With r2SCAN+rVV10, we obtain for Rb2Ba2V3F12 (space group R-3, no. 148) a calculated bandgap of 2.6 eV. Calculations on AgBr2 (space group C2/c, no. 15) with HSEsol yield a calculated minimum vertical gap between the valence and conduction bands of 0.56 eV, a volumetric mass density of 5.35 g/cm3 and an energy above the lowest-energy combination of other phases of 67 meV/atom.